Q: What does HSE06 give for Sn incorporated on the Hf sublattice in monoclinic HfO2 (in its lowest form at each charge) (remark: not checked against measurements)?
A: The lowest principal value of the defect elastic dipole, q = -2, Fermi energy at the valence-band maximum (expansion positive) is 15.2 eV, the elastic dipole P_mid (intermediate eigenvalue, positive for outward expansion of the crystal), charge -2, E_F = VBM is 17.4 eV and the maximum eigenvalue of the elastic dipole tensor P_ij for q = -2 and E_F = E_VBM (positive = expansive) is 26.0 eV.

Task: estimate the HSE06 ΔSCF on r²SCAN geometries result for a complex of a N vacancy and B incorporated on the Si sublattice in N2OSi2 (Cmc21) (charge 0, atom: O with 1 B at 1.38 Å and 1 Si at 1.65 Å, 1.4 Å from the defect) (remark: such values missed their lab check).
Answer: O 1s core-level shift (CLS) referenced to the ideal bulk crystal 0.29 eV

Q: What does r²SCAN+rVV10 give for one Kr atom in low-density amorphous SiO2 network (at one cell's bottleneck, in a ring of 8 Si and 8 O atoms, centred 2.36 Å from the nearest atom of the undisturbed glass, closest contact Kr to O 2.78 Å) (remark: not checked against measurements; the glass is a bond-switching model)?
A: The gas permeation barrier, taken as the maximum insertion energy along the easiest path through the glass with respect to the free gas is 1.00 eV, the diffusion barrier (highest point on the lowest-barrier path through the glass, relative to the lowest-energy site) is 1.25 eV and the ΔE_ZPE for the barrier to permeation is 0.02 eV.

Task: estimate the DD-PBE0 result for Cl on O's site in amorphous In-Ga-Zn oxide (In:Ga:Zn = 1:3:6) (at an O site originally bonded to Ga at 1.84 Å, Zn at 1.99 Å, Zn at 2.01 Å, Zn at 2.07 Å) (remark: a learned potential made the glass; not checked against measurements; one site in one model).
Answer: transition level ε(1+/1-) measured down from the CBM -0.20 eV

Q: What does r²SCAN + Landauer transport give for C in bcc Mo (at the Σ3 (110) twist GB) (interstitial, 1.19 solute atoms per nm²) (remark: this method missed its lab check on pure metals' clean boundaries; may not be converged)?
A: The additional specific resistance due to the solute is 0.037 fΩ m², the Sharvin-corrected specific resistance is 0.797 fΩ m², the mean electron reflectivity is 48.0 % and the Landauer conductance divided by cross-sectional area is 0.6021 ×10¹⁵ S/m².

Q: What does r²SCAN+rVV10 give for a short-circuited capacitor of tetragonal P4mm BaTiO3(001) with TiC(001) electrodes (17 cation planes thick, ending in TiO2, rock-salt TiC strained to fit the film, abrupt single-domain model, at the interface that the polarization points toward) (remark: not checked against measurements; the electrode is strained by up to 8.2%)?
A: The d_int (last cation plane of the film to first plane of the electrode) is 2.16 Å, the buckling of the interfacial electrode plane is 0.24 Å, the area-normalized Bader charge of the adjacent half-electrode is 1.18 e/nm², the average net charge on the film's outermost oxygen atoms from Bader analysis is -1.28 e and the maximum protrusion of film oxygen beyond the film's outermost cations is 0.01 Å.

Q: What does ωB97M-V//ωB97X-D3(BJ) give for gas-phase cleavage of the parent ion TaO2Cl⁺ into the fragment ion TaO2⁺ and atomic Cl (remark: not checked against measurements)?
A: The dissociation energy (T = 0 K) is 2.76 eV.

Q: What does PBEsol give for a 3-atom gold cluster supported on bare β-Mo2N(001) (lowest flat-lying form) (remark: the flat form isn't level)?
A: The shortest Au-Au bond length in the cluster is 2.60 Å, the distance to the nearest surface Mo atom is 2.67 Å, the net atomic charge summed over the cluster, Bader method is -1.25 e, the μ_spin(cluster), Hirshfeld is 0.0 μB and the metal–support adhesion energy of the whole cluster, with the free cluster held in its adsorbed shape (positive if bound) is 7.21 eV.

Q: What does r²SCAN+rVV10 give for a full inhibitor layer of trimethoxy(phenyl)silane (bound by SiPh(OMe)3 + H* → SiC8H11O2* + CH4O) on amorphous Al2O3 surface with an OH density of 7.2 nm⁻² (1.11 nm² cell, 2.7 molecules per nm²) (remark: one patch of a glass that a learned potential made; sensitive to the site; the full layer is bonded otherwise than a lone molecule; the slab has a lower form)?
A: The E_HOMO − E_vac of the slab is -6.07 eV and the lowest unoccupied level of the slab relative to vacuum is -1.49 eV.

Task: estimate the r²SCAN-D4//ωB97X-D3(BJ) result for gas-phase ligand exchange between Ga(CH3)3 and TiCl4 to form Ga(CH3)2Cl and Ti(CH3)Cl3 (remark: not checked against measurements).
Answer: ΔH_rxn at 298 K 10.5 kJ/mol

Q: What does rev-vdW-DF2 give for the elementary step N2H4(ad) → NH2NH(ad) + H(ad) on acac-modified Ru(0001) (ligand density 2.5 nm⁻²) (1.59 nm² cell, acac: acetylacetonate) (remark: not checked against measurements)?
A: The ΔE_rxn (species adsorbed separately) is 0.35 eV.

Task: estimate the B2GP-PLYP-D3(BJ)//ωB97X-D3(BJ) result for the gas-phase dissociation YCl2(OEt) → YCl2 + OEt (remark: not checked against measurements; a structure keeps a stray imaginary mode).
Answer: BDE(0 K) 5.05 eV

Q: What does r²SCAN+rVV10 give for Mg and Ti co-doped wurtzite GaN (16.7% and 16.7% of cation sites, respectively) (stress-free, one quasi-random Ga32Mg8Ti8N48 cell, lowest unconstrained path found for polarization reversal in 48 formula units)?
A: The saddle-point volume per cation site is 23.76 Å³, the c/a at the transition state is 1.602 and the calculated band-gap energy (at the transition state) is 1.8 eV.

Q: What does transition-state theory on rev-vdW-DF2//r²SCAN+rVV10 (no better than guessing on published processes) give for the initial uptake of bis(ethylcyclopentadienyl)ruthenium after the inhibitor (dimethylamino)trimethylsilane (100 Pa; a layer with a one-molecule gap in each cell wherever it stays, which leaves SiOCH with none) on bare Ru(0001) vs. methylated amorphous SiO2 standing in for SiOCH, σ(Si-CH3) = 2.8 nm⁻², σ(OH) = 1.4 nm⁻² (precursor at 10 Pa) (remark: this method missed its lab check on sticking probabilities; first steps on ideal surfaces, not a film's selectivity; one patch of a glass that a learned potential made; the slab may have a lower form; this approach missed its lab check on selectivity; uptake on Ru(0001) may be too high; uptake on SiOCH may be too high)?
A: The lg of the substrate-to-substrate uptake rate ratio, Ru(0001) divided by SiOCH, T = 250 °C is 17.8 and the lg of the substrate-to-substrate uptake rate ratio, Ru(0001) divided by SiOCH, T = 350 °C is 15.0.

Task: estimate the LDA result for a 5-layer stack of MoS2 in AbA BaB CbC BaB AbA stacking (sites lettered from the bottom, anions in capitals) (remark: not checked against measurements).
Answer: distance between neighboring atomic planes at the interface of layers 1 and 2 from the bottom 2.925 Å, distance between neighboring atomic planes at the interface of layers 2 and 3 from the bottom 2.898 Å, distance between neighboring atomic planes at the interface of layers 3 and 4 from the bottom 2.898 Å and distance between neighboring atomic planes at the interface of layers 4 and 5 from the bottom 2.925 Å

Q: What does r²SCAN+rVV10 give for one Pd atom on free-standing monolayer 1H-MoS2 with two S vacancies, one in each face and as close as they can be (where it lands)?
A: The Pd Bader charge is -0.11 e, the m_Hirshfeld(Pd) is 0.00 μB, the total magnetic moment is 0 μB and the shortest palladium–molybdenum distance is 2.65 Å.

Task: estimate the ωB97M-V//ωB97X-D3(BJ) result for the FeH⁺ + H + 2e⁻ channel in electron ionization of gaseous FeH2 (remark: not checked against measurements).
Answer: E_th (thermochemical, 0 K) 10.34 eV

Q: What does HSE06 give for a single Y atom adsorbed on a suspended h-BN monolayer (remark: the conduction band edge is a weakly bound state; such values missed their lab check)?
A: The transition level ε(2+/1+) measured down from the CBM is 6.23 eV and the transition level ε(1+/0) measured down from the CBM is 2.98 eV.

Task: estimate the r2SCAN result for As hopping between interstitial positions in cubic diamond (C) (path: the lowest for long-range travel, charge +1) (remark: a change of spin could lower the barrier; this method missed its lab check).
Answer: E_m(ΔV/V_0 = -1.5%, hydrostatic strain) 8.361 eV, E_m(ΔV/V_0 = +1.5%, hydrostatic strain) 8.298 eV, activation energy for migration in the most favorable orientation, (001) biaxial strain of -2% 8.681 eV, activation energy for migration in the most favorable orientation, (001) biaxial strain of +2% 8.129 eV, E_m under [110] uniaxial stress at -1% strain (most favourable orientation) 8.423 eV and E_m under [110] uniaxial stress at +1% strain (most favourable orientation) 8.314 eV

Q: What does optB88-vdW//rev-vdW-DF2 give for the reaction RhCp(CO)2* + H* → Rh(CO)2* + CpH* on Rh(211) (remark: this method puts whole depositions too far uphill; a bond is so stretched that an adsorbate may be little more than its pieces)?
A: The ΔE_rxn (species adsorbed separately) is 0.05 eV.

Q: What does transition-state theory on r²SCAN+rVV10 give for the reaction Si-C + H2S → Si-SH + H-C of one molecule with one Si-C bond in amorphous SiCN:H dielectric whose H atomic fraction is 39% (represented by Si36N22C28H54) (at one 1.9 Å bond picked as typical, with the attacked Si bonded to 1 N and 3 C, and the leaving C to 1 H and 3 Si at angles of 104°, 110° and 121° to the bond) (remark: not checked against measurements; the glass is a bond-switching model; no tunnelling or back reaction)?
A: The base-10 logarithm of the ZPE-inclusive rate prefactor in s⁻¹ at 25 °C is 14.2, the intrinsic rate constant at 400 °C with the molecule in place at the bond (log10 of the value in s⁻¹) is -1.2, the log10 of the reaction rate per bond in s⁻¹ at 400 °C, in equilibrium with the gas at 1 bar is -17.3, the base-10 logarithm of the ZPE-inclusive rate prefactor in s⁻¹ at 400 °C is 13.6, the intrinsic rate constant at 900 °C with the molecule in place at the bond (log10 of the value in s⁻¹) is 4.9 and the log10 of the reaction rate per bond in s⁻¹ at 900 °C, in equilibrium with the gas at 1 bar is -7.7.

Q: What does RPBE give for a Ge substitutional in Al (remark: the same calculation in PBEsol missed its lab check)?
A: The V_rel is 2.6 Å³, the strain derivative of the formation energy under tensile biaxial strain in the (111) plane is -13 meV/% and the strain derivative of the defect formation energy under uniaxial tension along [100] is -4 meV/%.

Task: estimate the r²SCAN + T-matrix and Boltzmann transport result for interstitial Ni in diamond cubic Si (Fd-3m) (neutral, 1e20 defects/cm³, 300 K, relaxation-time approximation) (remark: this method missed its lab check; rough, as an atom is too loosely held to be harmonic).
Answer: frequency up to which the spectral thermal conductivity integrates to 50% of κ_lat 1.9 THz and Λ_ph at 50% cumulative κ_ph 520 nm

Q: What does r²SCAN-D4//ωB97X-D3(BJ) give for gas-phase dissociative attachment (e + PO(OH)2 → O + P(OH)2⁻, anion made up of weakly associated fragments) (remark: not checked against measurements; a ground state's spin is unsure)?
A: The E_th (thermochemical, 0 K) is 4.89 eV.